With r2SCAN+rVV10, we obtain for monoclinic Ba₃Sn₂Sb₂ [C2/m] an elastic tensor component C11 of 69.6 GPa, an elastic tensor component C12 of 7.6 GPa, an elastic tensor component C13 of 21.5 GPa, an elastic tensor component C22 of 66.8 GPa, an elastic tensor component C23 of 33.3 GPa and an elastic tensor component C33 of 60.0 GPa.